Calculated properties

| Crystal | Space group | Case | Method | Remark | Result |
|---|---|---|---|---|---|
| lithium bismuth sulfide (LiBiS2) | R-3m | -1.5% biaxial strain in the (0001) plane | evGW@r2SCAN | - | calculated electronic band gap 2.32 eV |
| potassium barium phosphide (KBaP) | F-43m | - | hybrid DFT (HSE06) | - | ΔHf -0.77 eV per atom |
| ordered KNa0.5Li0.5Te0.25Se0.75 | Fmm2 | - | PET-OMat-S (machine-learned potential) | - | bulk modulus K 20 GPa |
| TiAu4Al intermetallic | Cmmm | - | DFT (PBEsol) | - | ΔHf -0.46 eV per atom |
| SnZrSi2O7 | C2 | - | hybrid DFT (HSE06) | - | calculated electronic band gap 4.23 eV |
| magnesium silver scandium telluride (MgAgScTe3) | Cm | - | SCAN | doubtful: it includes the strain energy of another functional's geometry | ΔHf -0.80 eV per atom |
| ordered Ti2Mg0.25Cd0.75 | C2/m | - | DFT (r2SCAN) | - | GH 38.80 GPa; VRH-averaged elastic modulus E 102.2 GPa; frequency of the highest optical mode at Γ in the computed cell 303.7 cm^-1; energy of mixing ΔE_mix (reference states: Ti2Mg and Ti2Cd, both in space group I4/mmm) -9.805 meV atom⁻¹; polycrystalline Poisson's ratio ν (Hill average) 0.317; polycrystalline longitudinal sound velocity 5.061 km s⁻¹ |
| YAg2Al intermetallic | Fm-3m | - | r2SCAN+SOC | - | atomic volume 19.6 A^3/atom |
| IrPd5As | P4/mmm | - | DFT (r2SCAN) | - | mass density 12.17 g/cm³; mean distance to the closest neighbouring atom 2.579 Å; lattice parameter a 3.934 Å; lattice constant c 7.045 Å; average Ir-site bond length (12 nearest neighbors) 2.790 Å |
| titanium cobalt silicide (TiCoSi) | P-62m | -1.2% uniaxial strain along [11-20] | DFT (r2SCAN) | - | lattice parameter a 5.963 Å; lattice constant c 3.721 Å; mass density 5.907 g/cm³; mean distance to the closest neighbouring atom 2.387 Å; minimum distance from Si to its nearest neighbors 2.291 Å; longest Si–X distance (X = first-shell neighbor) 2.600 Å |
| cesium actinium selenide (CsAcSe2) | P63/mmc | on the lattice of CsAcS2 | DFT (r2SCAN) | - | lowest Γ-point phonon frequency excluding acoustic modes (imaginary reported as negative) 33.13 cm^-1; average high-frequency dielectric constant 4.734; orientationally averaged refractive index in the long-wavelength limit 2.176; signed birefringence (nε − nω) -0.130 |
| mercury cadmium tin telluride (HgCd2Sn2Te5) | Imm2 | - | v2-sregTM | doubtful | electronic DOS in a window of about ±0.2 eV centered on the Fermi energy 0.256 states/eV per atom |
| Cs6OS2 | P-3m1 | - | DFT (r2SCAN) | - | average high-frequency dielectric constant 3.835; orientationally averaged refractive index in the long-wavelength limit 1.958; signed birefringence (nε − nω) 0.011 |
| lanthanum magnesium nitride (La3MgN) | P4/mmm | - | PET-OMat-S (machine-learned potential) | - | ΔHf -0.59 eV per atom |
| TaHfMoRh intermetallic | P4mm | on the lattice of TaNbMoRh | hybrid DFT (HSE06) | doubtful | average Fermi velocity 3.641 10⁵ m/s |
| cesium copper bismuth chloride (CsCu2BiCl6) | R-3 | - | r2SCAN+D4 | - | me* 0.75 m₀ |